{"compound": "ZnF2(101) slab", "system": "reaction Zn* + F* + Al(CH3)3(g) → Zn(CH3)* + AlF(CH3)2(g) at a top Zn atom (originally bonded to 5 F), 1.32 nm² cell", "method": "ωB97M-V//r2SCAN+rVV10", "remark": "not checked against measurements", "energy of reaction for ligand uptake [eV]": -0.08}
{"compound": "bare (10-10) face of AlN", "system": "reaction N2H4(g) → NH2* + NH2* (dissociative adsorption; NH2 goes to the Al atom and NH2 to the N atom) at two top atoms that face each other across a trough (bare Al and bare N), 1.23 nm² cell", "method": "rev-vdW-DF2//r2SCAN+rVV10", "remark": "not checked against measurements", "binding energy of the reactant to the surface (negative if bound) [eV]": -2.62, "energy change on forming the product from the separated reactants [eV]": -2.20}
{"compound": "β-Si3N4(0001) with 6.0 NH2 and 6.0 NH per nm²", "system": "reaction Si-N-H* + BCl3 → Si-N-BCl2* + HCl (next cycle's ligand exchange; following N-H* + SiCl4 → N-SiCl3* + HCl and then N-SiCl3* + NH3 → N-SiCl2(NH2)* + HCl and then N-SiCl2(NH2)* + NH3 → N-SiCl(NH2)2* + HCl and then N-SiCl(NH2)2* + NH3 → N-Si(NH2)3* + HCl; the grafted Si is bonded to one NH of the surface), 1.50 nm² cell", "method": "HSE06-D3(BJ)//r2SCAN+rVV10", "theoretical E_LUMO − E_HOMO of the thin slab before the step (surface states counted) [eV]": 4.11, "slab HOMO energy vs. vacuum before reaction [eV]": -4.95, "E_LUMO − E_vac of the slab before reaction [eV]": -0.84, "theoretical energy gap of the reacted thin slab including surface states once any gaseous product has left [eV]": 4.40, "ε_HOMO of the product slab relative to the vacuum level after removal of any volatile product [eV]": -5.62, "slab ε_LUMO referenced to the vacuum level (after the step, any evolved gas removed) [eV]": -1.22}
{"compound": "product complex of the gas-phase reaction CoCp(CO)2 + SiF(OSiH3)3 → CoF(CO)2 + Si(OSiH3)3(cyclo[CHCHCHCHCH])", "system": "singlet; second reactant: a molecular model of a fluoride; surface modeled: silica", "method": "ωB97X-D3(BJ)", "length of the Co–C bond that is cleaved in the reaction [Å]": 2.11, "bond order (Mayer) of the Co–C bond broken on going from reactants to products": 1.11, "length of the Si–F bond that is cleaved in the reaction [Å]": 2.54, "bond order (Mayer) of the Si–F bond broken on going from reactants to products": 0.08, "r(Co–F) for the bond made in the reaction [Å]": 1.87, "Co-F MBO (bond formed on reaction)": 0.49}
{"compound": "isolated Mn(ads) at step B (triangular microfacet) of Pd(111)", "method": "transition-state theory on PBEsol", "remark": "the same calculation in r2SCAN+rVV10 missed its lab check on barriers", "terrace hopping rate per path at 25 °C [s⁻¹]": 3.6e+10, "terrace hopping rate per path at 100 °C [s⁻¹]": 8.3e+10}
{"compound": "polar orthorhombic (Pca21) Hf0.5Zr0.5O2 with La on 12.5% of the cation sites and Mo on 6.25% of the cation sites", "system": "stress-free, one quasi-random Hf13Zr13La4Mo2O64 cell, single domain, axis 1 the long one and 3 along the polarization as counted from fluorite", "method": "r2SCAN+rVV10", "remark": "not checked against measurements; uncertain, as one strain is very soft", "piezoelectric modulus d33 [pm/V]": -4.3, "piezoelectric modulus d31 [pm/V]": -7.0, "piezoelectric modulus d32 [pm/V]": 0.2, "piezoelectric modulus d15 [pm/V]": -3.1, "piezoelectric modulus d24 [pm/V]": 10.6}
{"compound": "anatase TiO2", "space_group": "I41/amd", "system": "N on O's site next to N on O's site, charge -1, spin 1/2, about C1 symmetry, nucleus: N with 3 Ti at 1.96 to 2.05 Å, part of the defect and with the most spin", "method": "r2SCAN on HSE06 geometries", "remark": "this charge is never the stable one; in a test radical the isotropic part was over 25% off the all-electron value", "isotropic hyperfine parameter A_iso of ¹⁴N [MHz]": 40.2, "axial part b of the ¹⁴N hyperfine interaction (A∥ = a_iso + 2b) [MHz]": 32.9}
{"compound": "cubic BAs", "space_group": "F-43m", "system": "Cl on As's site, neutral, 2 unpaired electrons", "method": "PBEsol (partly with r2SCAN force constants) + T-matrix", "remark": "not checked against measurements; leaves out scattering by the defect's spin or reorientation; from a small supercell, whose images affect the defect strongly", "ν_res, lowest resonant scattering frequency of phonons, sharp or broad, from phase shifts [THz]": 3.0}
{"compound": "reaction CNH2* → NH2* + C* on NiSi(010)", "method": "non-spin-polarized r2SCAN+rVV10//rev-vdW-DF2 in VASP", "remark": "the same calculation in rev-vdW-DF2 missed its lab check; these minima needn't be the lowest", "forward activation energy from the local minimum immediately preceding the transition state [eV]": 0.519, "reverse barrier from the local minimum just after the transition state [eV]": 1.476}
{"compound": "dissociative electron attachment to TiCl3(hexafluoroacetylacetonate) in the gas phase, giving TiCl3 + the hexafluoroacetylacetonate anion", "system": "hfac: hexafluoroacetylacetonato", "method": "r2SCAN-D4//ωB97X-D3(BJ)", "remark": "not checked against measurements", "thermodynamic threshold (T = 0 K) [eV]": 0.00}
{"compound": "bare Ta(110) surface", "system": "ordered monolayer of the carboxylic acid C12H25NO2 (R-COOH → RCOO* + ½ H2, R = 11-aminoundecyl), 4.35 molecules per nm², 1 per cell", "method": "optB88-vdW on rev-vdW-DF2 geometries", "remark": "not checked against measurements; noisy by about 0.05 eV", "work function of the unfunctionalized surface [eV]": 4.99}
{"compound": "interstitial Ge in amorphous Ti37Al27C36", "system": "relaxed from the largest voids, mean over sites", "method": "RPBE on r2SCAN geometries", "remark": "the same calculation in r2SCAN missed its lab check; a learned potential made the glass; other atoms move most in some hops; an estimate, as the glass settled further at some sites; single hops understate the barrier to diffusion", "E_sol at the saddle point of the easiest hop, referenced to bulk Ge [eV]": 1.47}
{"compound": "amorphous InGaZnO4 with an amorphous Al2O3 overlayer", "system": "Al atom (bonded to 3 O at 1.71 to 1.75 Å and 1 N at 2.05 Å; bonded to the added N; 2.1 Å into the amorphous Al2O3 from the interface) at an O vacancy with 2 N in place of 2 O beside it (charge +6; 0.1 Å into the amorphous Al2O3 from the interface) in a stack", "method": "HSE06 ΔSCF", "remark": "atoms' shifts narrowly missed their lab check; one small model of the interface; includes a wider rearrangement of the stack; an unsure alignment; atoms move off their sites; the frozen core made Al's shifts 12% off in test molecules", "Al 2p BE shift vs. the same atom without the defect [eV]": 2.67}
{"compound": "aqueous oxidation of the Si-Si bond of SiH2(OH)-SiH2BH3⁻ (a cluster model of boron-doped silicon) by peracetic acid", "system": "3 further explicit waters, etchant at 1 mol/L, an alternative to the lowest path found, multistep oxidation", "method": "ωB97M-V/SMD//B3LYP-D4", "remark": "this method missed its lab check", "overall free-energy barrier ΔG‡ (25 °C, largest climb from the reactants or any earlier minimum) [kJ/mol]": 97.9}
{"compound": "α-cristobalite SiO2(101) with 4.9 single silanols per nm²", "system": "C atom (in C4H12NO3Si; bonded to 2 H, N and C; one of 2 alike) of the adsorbed product of the step O-SiH2(NEt2)* + O3 → O-SiH(NEt2)(OOOH)* (earlier: SiH2(NEt2)2 binds at O-H and loses NEt2 as HNEt2), coverage 0.61 per nm²", "method": "r2SCAN+rVV10", "remark": "the product may have lower forms", "shortest C–H bond length [Å]": 1.09, "longest C-H bond distance [Å]": 1.10, "r(C-N) [Å]": 1.48, "bond length d(C-C) [Å]": 1.52, "height above the topmost non-hydrogen atom of the adsorbate-free surface [Å]": 1.7}
{"compound": "Nd-substituted polar orthorhombic ZrO2 with Nd on 6.25% of cation sites and 1.56% of the O sites vacant to compensate it", "system": "clamped to the polar phase's (111) plane at 0% biaxial strain, in its own lowest orientation, one quasi-random Zr30Nd2O63 cell", "method": "LDA", "remark": "not checked against measurements; 4f levels left out", "theoretical bandgap (counting any defect levels) [eV]": 3.3}
{"compound": "Rh(CHD)* + O* → Rh(cyclo-CH2CHCHCHCHCH)* + OH* step on Rh(211)", "system": "chd: 1,3-cyclohexadiene", "method": "harmonic transition-state theory on r2SCAN+rVV10//rev-vdW-DF2", "remark": "the same calculation in rev-vdW-DF2 missed its lab check on barriers; an adsorbate's ring lies on the surface, and has nearly left its metal; the slab's lower magnetic state isn't used", "base-10 logarithm of the per-site reverse rate constant in s⁻¹ at 300 °C and unit coverages": -3.8}
{"compound": "Si", "space_group": "No. 227", "system": "W_Si at the 90° Shockley partial, Burgers vector 1/6⟨112⟩, line along ⟨110⟩, glide plane (111), core structure: glide set, with the double-period reconstruction, one defect per 15.4 Å of line", "method": "r2SCAN", "remark": "this method missed its lab check", "defect–dislocation interaction energy, attraction counted as positive, Fermi energy 0.07 eV above the valence band edge [eV]": 0.84, "defect–dislocation interaction energy, attraction counted as positive, Fermi energy 0.59 eV above the valence band edge [eV]": 1.05}
{"compound": "4H-SiC", "system": "interstitial H adjacent to vanadium at the Si position, on the quasi-cubic site of Si, net spin 1 μB at charge -1 and 2 μB at charge -2", "method": "HSE06 + one-dimensional multiphonon theory", "remark": "such values missed their lab check badly, and real capture can be far faster", "electron capture cross-section σ_n at 300 K via direct multiphonon emission, defect charge q = -1 before capture [cm²]": 4e-18, "electron capture cross-section σ_n at 150 K via direct multiphonon emission, defect charge q = -1 before capture [cm²]": 1.1e-18, "electron capture cross-section σ_n at 450 K via direct multiphonon emission, defect charge q = -1 before capture [cm²]": 7.4e-18, "direct multiphonon rate coefficient for electron capture at T = 300 K into the defect with initial charge q = -1 [cm³/s]": 7.8e-11, "E_σ for electron capture near 300 K, initial charge state q = -1 [eV]": 0.04}
{"compound": "amorphous gallium zinc oxide with an atomic Ga:Zn ratio of 2:1", "system": "O atom (bonded to 3 Ga; 2.84 Å from the defect) at an O vacancy (charge +2; the missing O was bonded to 2 Ga and 1 Zn; nearest metals Zn at 1.9 Å, Ga at 2.5 Å, Ga at 2.8 Å, Ga at 2.8 Å and Ga at 3.2 Å)", "method": "r2SCAN", "remark": "not checked against measurements; a learned potential made the glass; without the cell's charged background, about 0.2 eV higher per unit of positive charge; with the core hole its sign may differ", "initial-state O 1s binding energy relative to the average for oxygen in the defect-free film [eV]": 0.65, "initial-state O 1s core-level binding energy shift relative to the same atom in the defect-free structure [eV]": 0.11}
{"compound": "clean (0001)-oriented α-Al2O3 surface", "system": "F atom (bonded to C, and to Al of the surface) of intact adsorbed CH2F2, coverage 0.73 per nm²", "method": "r2SCAN ΔSCF on r2SCAN+rVV10 geometries", "remark": "its lab check passed, but had no case like this", "BE(F 1s) relative to E_vac of the surface prior to adsorption (single-line experimental calibration) [eV]": 693.91}
{"compound": "hydroxylated MgO(111), with 13.1 bridging OH per nm², after replacing 3.3 OH per nm² by F", "system": "0.92 nm² cell", "method": "RPBE//r2SCAN+rVV10", "vacuum level offset between the modified and unmodified surfaces (modified minus unmodified), referenced to the bulk-like region of the slab [eV]": 0.81}
{"compound": "HfO2", "space_group": "No. 29", "system": "Ta at the Hf position adjacent to Sc at the Hf position, charge +1, spin 1/2, about C1 symmetry, nucleus: O with 2 Hf at 2.02 to 2.12 Å and 1 Sc at 2.14 Å, 2.67 Å from the atom with the most spin", "method": "PBEsol on HSE06 geometries", "remark": "the electron may be partly the host's own; the sign means little, as η is near 1", "nuclear quadrupole coupling constant of ¹⁷O [MHz]": -0.73}
{"compound": "product complex of the gas-phase ligand exchange Ti(CH3CH(CH3)O)4 + SiH2Cl2 → Ti(CH3CH(CH3)O)3Cl + SiH2ClOCH(CH3)2", "system": "singlet", "method": "PW6B95-D3(BJ)//ωB97X-D3(BJ)", "remark": "not checked against measurements", "enthalpy change from the free reactants at 298 K [kJ/mol]": -91.1}
{"compound": "H-covered Ge(111) with one adatom bound to each topmost Ge", "system": "etch step (*Ge)SiHCl2 → *GeH + SiCl2(g) (SiCl2 leaving), 1.25 nm² cell", "method": "r2SCAN+rVV10", "change Δp in the outward component of the cell's electric dipole moment from the starting surface to the activated complex [e Å]": -0.26, "charge q on the reacting Ge at the TS geometry by Hirshfeld partitioning [e]": 0.08, "charge q on the reacting Si at the TS geometry by Hirshfeld partitioning [e]": 0.15, "charge q on the reacting H at the TS geometry by Hirshfeld partitioning [e]": -0.07, "outward surface dipole change per cell from before to after the step, with any gas-phase product removed [e Å]": 0.15}
{"compound": "SiHN(CH3)2(ads) → N(CH3)2(ads) + SiH(ads) on mixed-terminated (Si/Ti) Ti5Si3(0001)", "method": "rev-vdW-DF2", "remark": "not checked against measurements; the program warned about an electronic state", "reaction energy with each species adsorbed separately [eV]": -0.05}
{"compound": "hydrogen-terminated diamond (111) surface with one H on each surface C", "system": "band of the C-H stretch of CH bonded to three C (16 modes per cell), 0.9 nm² cell", "method": "r2SCAN+rVV10", "harmonic vibrational frequency of the band's lowest mode [cm⁻¹]": 2915, "maximum harmonic wavenumber among the band's modes [cm⁻¹]": 2949}
{"compound": "AlCl3 adsorbed on the N(CH3)2-precovered Al-terminated Al3Ti(110) surface (3.6 N(CH3)2/nm²)", "system": "1.4 nm² cell", "method": "rev-vdW-DF2", "minimum adsorbate–surface Al–Ti distance [Å]": 2.73, "d_min(Al_ads-Al_surf) [Å]": 2.82, "minimum adsorbate–surface Cl–Al distance [Å]": 2.44, "maximum Al-Cl bond length within the adsorbate [Å]": 2.42}
{"compound": "hydroxylated rutile SnO2 (110) surface with terminal and bridging OH densities of 4.7 and 4.7 nm⁻² respectively", "system": "reaction O-H* + SnBr4 → O-SnBr3* + HBr (first ligand exchange), 1.29 nm² cell", "method": "transition-state theory on r2SCAN+rVV10", "remark": "this method missed its lab check on barriers; a lower path may exist; sensitive to the slab's thickness", "base-10 logarithm of the per-site rate (s⁻¹, per free site) of barrier crossing from the gas at 1 Torr and 100 °C": -6.7, "base-10 logarithm of the per-site rate (s⁻¹, per free site) of barrier crossing from the gas at 1 Torr and 200 °C": -5.3, "base-10 logarithm of the per-site rate (s⁻¹, per free site) of barrier crossing from the gas at 1 Torr and 300 °C": -4.3, "base-10 logarithm of the per-site rate (s⁻¹, per free site) of barrier crossing from the gas at 1 Torr and 400 °C": -3.6, "log₁₀ of the first-order rate constant for reaction from the adsorbed state, in s⁻¹, at 100 °C": -1.9, "log₁₀ of the first-order rate constant for reaction from the adsorbed state, in s⁻¹, at 200 °C": 1.2}
{"compound": "Cu(100) clean surface", "system": "reaction H2O → OH* + H* (dissociative adsorption), 1.01 nm² cell", "method": "rev-vdW-DF2//r2SCAN+rVV10", "remark": "not checked against measurements", "E_ads of the unreacted molecule (negative = bound) [eV]": -0.35, "E_rxn (product vs. separated reactants) [eV]": -0.28, "product energy referenced to the separated reactants, at the energetically preferred site found [eV]": -0.36}
{"compound": "interstitial H atom in amorphous InGaSnZnO of composition In:Ga:Sn:Zn = 2:1:1:2", "system": "mean over sites", "method": "HSE06", "remark": "a learned potential made the glass; not checked against measurements; the RPA puts such levels lower in energy", "+1/-1 charge-state transition level measured downward from the CBM (non-hydride configurations excluded at -1) [eV]": -1.09}
{"compound": "Al(CH3CH(CH2)CH3)3(ads) + CuCl(ads) → Al(CH3CH(CH2)CH3)3Cl(ads) + Cu(ads) on η2-CuAl(001) with mixed Al/Cu termination, axes b < c < a", "method": "RPBE//rev-vdW-DF2", "remark": "this method puts whole depositions too far uphill; a pose with a barely broken bond is lower", "reaction energy with each species adsorbed separately [eV]": 0.26}